DFT results

Within HSE12s, a N dopant on an O site in Li₈NbO₆ in R3̄ (8.33% N doping) (remark: doubtful: the cells may differ in a second way, such as a distortion that only some of them made, so their differences needn't come from the stated change) is found to have a density of states within about 0.4 eV of the Fermi energy of 0.090 states/eV per atom.

BaLa₅S₈ in I4̄ was studied in LDA, where its density of states within about 0.4 eV of the Fermi energy equals 0.619 states/eV per atom.

Within rMS-RPBEl, a Zr dopant on a vanadium site in Ta₂V₃Mo in R3̄m (1 out of 12) (remark: doubtful: the average over energy may be far from the value at the Fermi level itself, and can even change the other way) is found to have a density of states within about 0.4 eV of the Fermi energy of 0.809 states/eV per atom.

LaNi2Al3 in P6/mmm was studied in rev-vdW-DF2, where its density of states within about 0.4 eV of the Fermi energy equals 0.643 states/eV per atom.

Mo substituting for Nb in WC-type NbN in P-6m2 (1 in 18) was studied in r²SCAN, where its density of states within about 0.4 eV of the Fermi energy equals 0.085 states/eV per atom.

An Au dopant on a Cu site (site 2 of 2) in Cu₃In in I4/mmm (1 out of 24) was studied in HSE06, where its density of states within about 0.4 eV of the Fermi energy equals 0.226 states/eV per atom.

Co₅IrPd₆ in P3m1 (intermediate pair) was studied in HSE06 (remark: doubtful: the cells may be in different spin or electronic states, so their differences needn't come from the stated change), where its density of states within about 0.4 eV of the Fermi energy equals 0.347 states/eV per atom, its spin polarization near the Fermi level equals -34.29 %, its total magnetic moment per cell equals 27.16 μB and its highest spin magnetic moment among all atomic sites equals 2.424 μB.

Within LDA, a neutral Fe-on-Ge antisite in Hf6FeGe2 in P31m (27-atom cell) is found to have a density of states within about 0.4 eV of the Fermi energy of 1.010 states/eV per atom.

TaFe₄Al₃ in P4/mmm was studied in HSE06, where its density of states within about 0.4 eV of the Fermi energy equals 0.362 states/eV per atom, its spin polarization near the Fermi level equals -25.42 % and its highest spin magnetic moment among all atomic sites equals 2.635 μB.

Within HSE06, ordered SrAg₂Sb₀.₅As₁.₅ in C222 is found to have a density of states within about 0.4 eV of the Fermi energy of 0.197 states/eV per atom.

A neutral Au-on-Sn antisite (site 3 of 3) in AuCu₆Sn₅ in P6̄m2 (supercell size: 36 atoms) was studied in r²SCAN, where its density of states within about 0.4 eV of the Fermi energy equals 0.354 states/eV per atom.

A neutral Te vacancy (next to 2 Ga) in BiSb2GaTe6 in P1 (30-atom cell) was studied in rVV10, where its density of states within about 0.4 eV of the Fermi energy equals 0.219 states/eV per atom.

SrIn₅ in F4̄3m was studied in OFR2, where its density of states within about 0.4 eV of the Fermi energy equals 0.557 states/eV per atom.

A neutral missing Co atom (16-fold site) in ZrCo₅ in F4̄3m (supercell size: 24 atoms) was studied in GAM, where its density of states within about 0.4 eV of the Fermi energy equals 1.399 states/eV per atom, its spin polarization near the Fermi level equals -70.44 %, its total magnetic moment per cell equals 27.64 μB and its highest spin magnetic moment among all atomic sites equals 1.869 μB.

A neutral missing Ti atom (site 1 of 2) in ordered Zr₀.₂Ti₀.₈Fe in P4/mmm (supercell size: 40 atoms) was studied in BEEF-vdW, where its density of states within about 0.4 eV of the Fermi energy equals 0.572 states/eV per atom.

Within r²SCAN, a neutral missing Ba atom (14-fold site) in Ba₅Pd₂Bi in Fmmm (supercell size: 32 atoms) (remark: doubtful: the average over energy may be far from the value at the Fermi level itself, and can even change the other way) is found to have a density of states within about 0.4 eV of the Fermi energy of 0.778 states/eV per atom.

Cr₃C₂ in Cmcm was studied in AM05, where its density of states within about 0.4 eV of the Fermi energy equals 0.760 states/eV per atom.

PuRu₃C in Pm3̄m was studied in BLYP, where its density of states within about 0.4 eV of the Fermi energy equals 1.618 states/eV per atom, its spin polarization near the Fermi level equals 72.18 % and its highest spin magnetic moment among all atomic sites equals 4.485 μB.

A Zn dopant on an Ag site in Ti₂Pd₃Ag in P4mm (1 out of 4) was studied in LDA, where its density of states within about 0.4 eV of the Fermi energy equals 0.591 states/eV per atom.

Within PBEsol, VFeRh₁₄ in P4/mmm is found to have a density of states within about 0.4 eV of the Fermi energy of 1.196 states/eV per atom, a spin polarization near the Fermi level of 3.63 % and a highest spin magnetic moment among all atomic sites of 2.811 μB.

Within HSE12s, a neutral Mg-on-Co antisite in MgCoNi₂C in P4/mmm (supercell size: 30 atoms) is found to have a density of states within about 0.4 eV of the Fermi energy of 0.262 states/eV per atom.

Within r²SCAN, a Ti dopant on a Ta site in Zr₂TaMoC₄ in P1 (1 out of 4) (remark: doubtful: the cells may differ in a second way, such as a distortion that only some of them made, so their differences needn't come from the stated change) is found to have a density of states within about 0.4 eV of the Fermi energy of 0.320 states/eV per atom.

A S dopant on a N site (next to 1 Mo and 5 Sc) in Sc₃MoN₄ in P2/c (1 out of 16) was studied in r²SCAN, where its density of states within about 0.4 eV of the Fermi energy equals 0.203 states/eV per atom.

CaInGe in P6₃/mmc was studied in PBEsol, where its density of states within about 0.4 eV of the Fermi energy equals 0.226 states/eV per atom.

Within optPBE-vdW, an In dopant on an Au site in Pt₉AuCu₂ in P4/mmm (1 out of 4) is found to have a density of states within about 0.4 eV of the Fermi energy of 0.917 states/eV per atom.

A Cd dopant on a Sc site in Sc₃TiN₄ in Pm3̄m (16.7% Cd doping) was studied in PBEsol, where its density of states within about 0.4 eV of the Fermi energy equals 0.163 states/eV per atom.

V5PtC2 in Immm was studied in HSE06, where its density of states within about 0.4 eV of the Fermi energy equals 0.550 states/eV per atom.

Within optB86b-vdW, CaMg₄NbO₆ in C2/m is found to have a density of states within about 0.4 eV of the Fermi energy of 0.438 states/eV per atom.

Within rev-vdW-DF2, a neutral N-on-Al antisite in Hf2AlN MAX phase in P63/mmc (32-atom cell) is found to have a density of states within about 0.4 eV of the Fermi energy of 0.362 states/eV per atom.

Within r2SCAN+rVV10, a Pb dopant on a Ge site in Ti₅Ge₃ in P6₃/mcm (1 out of 12) is found to have a density of states within about 0.4 eV of the Fermi energy of 0.688 states/eV per atom.

TiPtIn in P6̄2m was studied in r²SCAN, where its density of states within about 0.4 eV of the Fermi energy equals 0.455 states/eV per atom, its spin polarization near the Fermi level equals 28.73 %, its modulus of rigidity (Hill average) equals 58.96 GPa, its Hill-averaged Young's modulus equals 156.5 GPa, its elastic tensor component C11 equals 254.5 GPa and its elastic tensor component C12 equals 135.2 GPa.

Within rev-vdW-DF2, a neutral missing Ru atom in LaRuSn in C2/m (supercell size: 36 atoms) is found to have a density of states within about 0.4 eV of the Fermi energy of 0.547 states/eV per atom.